| crystal | symmetry | system | method | result |
|---|---|---|---|---|
| Ag$_{3}$Zn$_{4}$ | P6$_{3}$/m, #176 | - | r²SCAN | net magnetic moment μ 0.00 Bohr magnetons per atom |
| Ca2Rh2Hg | Immm | - | r²SCAN | formation energy -0.46 eV per atom |
| TiTa2Bi | P4/nmm | (001) surface, slab: large | RPBE | hydrogen adsorption energy calculated with the RPBE functional 0.77 eV |
| RbBi2 | P63/mmc | - | r2SCAN+rVV10 | mean atomic volume 36.5 Å3/atom |